## Ti4Al (Imma, #74)
r2SCAN meta-GGA results
calculated density: 4.30 g/cm³
E_hull (compound itself excluded from the hull): 47 meV atom⁻¹
cohesive energy: 4.65 eV per atom
DOS(E_F): 0.63 per eV per atom

## La3MgBi5 (P63/mcm)
r²SCAN+rVV10 results
calculated density: 9.05 g/cm³
E_hull (compound itself excluded from the hull): 47 meV atom⁻¹
cohesive energy: 3.91 eV per atom
DOS(E_F): 0.57 per eV per atom

## Tm2Au2In (P4/mbm, #127)
r2SCAN meta-GGA results
calculated density: 12.59 g/cm³
E_hull (compound itself excluded from the hull): -18 meV atom⁻¹
DOS(E_F): 0.50 per eV per atom

## LaWO4Cl (Pnma, #62)
r2SCAN meta-GGA results
calculated density: 6.26 g/cm³
E_hull (compound itself excluded from the hull): 11 meV atom⁻¹
cohesive energy: 6.39 eV per atom

## Ag2MgSiSe4 (I-42m, #121)
r2SCAN meta-GGA results
calculated density: 4.82 g/cm³
E_hull (compound itself excluded from the hull): 39 meV atom⁻¹
cohesive energy: 3.38 eV per atom

## Ca2V2O7 (C2/m, #12)
r2SCAN meta-GGA results
calculated density: 3.02 g/cm³
E_hull (compound itself excluded from the hull): -47 meV atom⁻¹
cohesive energy: 6.05 eV per atom

## PdInSn2 (Cmce, #64)
r²SCAN+rVV10 results
calculated density: 8.58 g/cm³
E_hull (compound itself excluded from the hull): 37 meV atom⁻¹
cohesive energy: 3.81 eV per atom
DOS(E_F): 0.28 per eV per atom

## Nd5AsS5 (C2/m, #12)
r2SCAN meta-GGA results
calculated density: 5.41 g/cm³
E_hull (compound itself excluded from the hull): 20 meV atom⁻¹
DOS(E_F): 0.28 per eV per atom

## BaInSb (Pnma, #62)
r²SCAN+rVV10 results
calculated density: 5.73 g/cm³
E_hull (compound itself excluded from the hull): 0 meV atom⁻¹
cohesive energy: 3.47 eV per atom
DOS(E_F): 0.08 per eV per atom

## FeCo4Al3 (Im-3m, #229)
r2SCAN meta-GGA results
calculated density: 6.85 g/cm³
E_hull (compound itself excluded from the hull): 36 meV atom⁻¹
cohesive energy: 4.72 eV per atom
DOS(E_F): 0.37 per eV per atom

## Ga4GeBi2Te (I-42m, #121)
r²SCAN+rVV10 results
calculated density: 6.47 g/cm³
E_hull (compound itself excluded from the hull): 22 meV atom⁻¹
cohesive energy: 3.06 eV per atom
DOS(E_F): 0.00 per eV per atom

## Ba2MnO3 (C2/c, #15)
r²SCAN+U results
calculated density: 5.86 g/cm³
E_hull (compound itself excluded from the hull): -20 meV atom⁻¹

## Ra3CdO4 (R-3c, #167)
r2SCAN meta-GGA results
calculated density: 8.35 g/cm³
E_hull (compound itself excluded from the hull): 51 meV atom⁻¹
cohesive energy: 4.29 eV per atom

## InGeTe3 (P-31m, #162)
r²SCAN+rVV10 results
calculated density: 5.90 g/cm³
E_hull (compound itself excluded from the hull): -24 meV atom⁻¹
cohesive energy: 3.09 eV per atom

## AgHg2GaS4 (I-42m, #121)
r²SCAN+rVV10 results
calculated density: 6.29 g/cm³
E_hull (compound itself excluded from the hull): 24 meV atom⁻¹
cohesive energy: 2.91 eV per atom

## KHf4S8 (R-3m, #166)
r2SCAN meta-GGA results
calculated density: 4.67 g/cm³
E_hull (compound itself excluded from the hull): -21 meV atom⁻¹
cohesive energy: 5.67 eV per atom
DOS(E_F): 0.33 per eV per atom

## AgSnF6 (P-1, #2)
DFT (PBEsol) results
calculated density: 4.66 g/cm³
E_hull (compound itself excluded from the hull): -28 meV atom⁻¹

## MgWIr2 (Fm-3m, #225)
r2SCAN meta-GGA results
calculated density: 16.26 g/cm³
E_hull (compound itself excluded from the hull): 263 meV atom⁻¹
cohesive energy: 6.10 eV per atom
DOS(E_F): 0.56 per eV per atom

## Cr2F5 (C2/c, #15)
r²SCAN+U+rVV10 results
calculated density: 3.80 g/cm³
E_hull (compound itself excluded from the hull): 20 meV atom⁻¹

## HfZrTi10 (P-6m2, #187)
r2SCAN meta-GGA results
calculated density: 5.67 g/cm³
E_hull (compound itself excluded from the hull): 57 meV atom⁻¹
cohesive energy: 4.86 eV per atom
DOS(E_F): 0.77 per eV per atom

## NaNdBr4 (P2/c)
r²SCAN+rVV10 results
calculated density: 4.09 g/cm³
E_hull (compound itself excluded from the hull): 57 meV atom⁻¹

## ScIn2S4 (Imma, #74)
r2SCAN meta-GGA results
calculated density: 4.09 g/cm³
E_hull (compound itself excluded from the hull): 83 meV atom⁻¹
cohesive energy: 4.13 eV per atom
DOS(E_F): 0.40 per eV per atom

## Rb4In2S5 (P-1, #2)
r²SCAN+rVV10 results
calculated density: 3.55 g/cm³
E_hull (compound itself excluded from the hull): 1 meV atom⁻¹
cohesive energy: 3.42 eV per atom

## NaAuSb (F-43m, #216)
r2SCAN meta-GGA results
calculated density: 7.94 g/cm³
E_hull (compound itself excluded from the hull): 73 meV atom⁻¹
cohesive energy: 2.70 eV per atom
DOS(E_F): 0.47 per eV per atom